DFT results

Task: estimate the HISS + one-dimensional multiphonon theory with HSE06 coupling result for a gallium-site vacancy (VGa) in InGaZnO4 (P2/m) (cation-ordered cell, M = 1 μB at charge -2, M = 0 μB at charge -3) (remark: one charge is never the lowest (negative U); the same atoms are lower as another defect; other routes probably dominate; such values missed their lab check badly, and real capture can be far faster).
Answer: σn (direct multiphonon, 300 K, q = -2) 3.2e-20 cm²

Task: estimate the scalar-relativistic Hartree-Fock result for an isolated pair of neutral Be and Zr atoms (lowest electronic state found, relative to the separate atoms) (remark: not checked against measurements).
Answer: two-body interaction energy at 1.4 Å separation 8.135 eV, two-body interaction energy at 1.5 Å separation 6.189 eV, two-body interaction energy at 1.6 Å separation 4.399 eV, two-body interaction energy at 1.8 Å separation 2.043 eV, two-body interaction energy at 2 Å separation 0.737 eV and two-body interaction energy at 2.2 Å separation 0.088 eV

Q: What does r2SCAN on r2SCAN+rVV10 geometries give for one Ne atom in Si30C10O55H30 model of organosilicate glass (SiCOH) with a methyl-to-silicon ratio of 1:3 (most favorable site in one cell, center to nearest glass atom 2.41 Å before insertion, shortest contact after insertion 2.53 Å for Ne–H) (remark: not checked against measurements; the glass is a bond-switching model)?
A: The incorporation energy relative to the isolated gas species (negative if bound) is -0.06 eV.

Q: What does scalar-relativistic LDA give for an isolated pair of neutral V and Ga atoms (lowest electronic state found, relative to the separate atoms) (remark: not checked against measurements)?
A: The two-body interaction energy at 2 Å separation is -1.346 eV and the two-body interaction energy at 2.2 Å separation is -2.201 eV.

Task: estimate the ωB97X-D3(BJ) result for gaseous AlMe(SMe)⁻ (singlet, anion of: (methanethiolato)(methyl)aluminium).
Answer: Al–C distance (center to ligand) 2.043 angstrom, Al–S separation 2.306 angstrom and C–Al–S angle 94 deg

Task: estimate the rev-vdW-DF2 result for TiCl3(ads) → TiCl2(ads) + Cl(ads) on TiN(100) with mixed N/Ti termination (remark: this method puts whole depositions too far uphill).
Answer: reaction energy with each species adsorbed separately 0.54 eV

Task: estimate the rev-vdW-DF2 result for the reaction Cu(dmap)2* → Cu(CH3N(CH3)CH2CH(CH2)O)(dmap)* + H* on Al-terminated θ-CuAl2(001) precovered with 1.6 dmap per nm² (1.83 nm² cell, dmap: 1-dimethylamino-2-propoxide) (remark: the surface itself rearranges; the layer rearranges into a higher form than its reference, and a lower one may exist; a lower path, on which other bonds change too, may exist).
Answer: length of the breaking C-H bond in the transition state 1.61 angstrom, imaginary frequency of the transition state (magnitude, rigid slab) 1308 cm^-1, net charge on the adsorbate at the saddle point (Bader partitioning) -2.86 e and ZPE correction to the forward barrier -0.18 eV

Q: What does transition-state theory on r2SCAN+rVV10 give for the reaction Mo(cht)(CO)3 → Mo(cht)(CO)2* + CO (Mo(cht)(CO)3 = tricarbonyl(cycloheptatriene)molybdenum) at a full inhibitor layer of acetylacetone (enol) (bound by Hacac + OH* → C5H7O2* + H2O; 3.6 per nm²), less one molecule per cell, on a-Al2O3 with a surface OH coverage of 7.2 per nm² (lateral cell area 1.11 nm², under 10 Pa of gas) (remark: not checked against measurements; a lower path may exist; an unconfirmed saddle; one patch of a glass that a learned potential made; the slab has a lower form; with estimated vibrations)?
A: The log10 of net reaction events per site per second at 150 °C, disregarding competing reactions is -27.0, the log10 of net reaction events per site per second at 250 °C, disregarding competing reactions is -22.2 and the log10 of net reaction events per site per second at 350 °C, disregarding competing reactions is -19.0.